{"compound": "Sn3Si2", "space_group": "Imma", "method": "r2SCAN", "bulk modulus B [GPa]": 57}
{"compound": "Li2ZrO3", "space_group": "Cmmm", "system": "(010) surface, 14.2 Å film", "method": "PBEsol", "electron affinity (EA) [eV]": 2.36}
{"compound": "Cs2CaClI3", "space_group": "Immm", "system": "(010) surface, 12.1 Å thick", "method": "r2SCAN", "VBM depth below vacuum [eV]": 5.81}
{"compound": "Ba3SnN", "space_group": "P63/mmc", "method": "PET-OMAD-S (machine-learned potential)", "formation enthalpy [eV per atom]": -0.59}
{"compound": "TaCo2B4", "space_group": "Immm", "method": "v2-sregTM", "density of electronic states g(E) within roughly 0.2 eV on either side of the Fermi level [states/eV per atom]": 0.274}
{"compound": "SrRh2Sn2", "space_group": "I4/mmm", "method": "PET-OMat-S (machine-learned potential)", "cell volume per atom [Å³/atom]": 23.3}
{"compound": "CdI2-type PdTe2", "system": "Cd dopant on a Pd site, 16.7% Cd substitution", "method": "LDA (VWN)", "density of electronic states g(E) within roughly 0.4 eV on either side of the Fermi level [states/eV per atom]": 0.503}
{"compound": "InCl3", "system": "free-standing 2D crystal", "method": "HSEsol", "electron affinity (EA) [eV]": 3.64}